half-Heusler ZrRhSb
functional: DFT-r2SCAN
maximum squared thickness-shear coupling factor: 0.7 %
maximum e31,f: 0.36 C/m2
largest piezoelectric energy harvesting (PEH) figure of merit: 0.68 GPa

Be2GeSiP4 (I-4)
functional: DFT-r2SCAN
root-mean-square displacement of Be along one axis at 0 K: 0.065 Å
root-mean-square displacement of Ge along one axis at 0 K: 0.038 Å
root-mean-square displacement of Si along one axis at 0 K: 0.046 Å
root-mean-square displacement of P along one axis at 0 K: 0.046 Å

Cd8 Se1 Te7 (F-43m, No. 216)
functional: DFT-r2SCAN
slope of the CB edge energy vs. temperature at room temperature in a fixed cell: -0.10 meV/K
zero-point shift ΔE_CBM excluding lattice expansion: -16 meV
conduction band edge shift at room temperature (fixed lattice): -41 meV

alpha-Hf, temperature: 300 K
functional: DFT-r2SCAN
cubic anharmonic force as a percentage of the harmonic force at classical thermal displacements: 14
four-phonon percentage of the total scattering rate of heat-carrying phonons: 11
percentage of lattice thermal conductivity from wave-like tunnelling: 0.00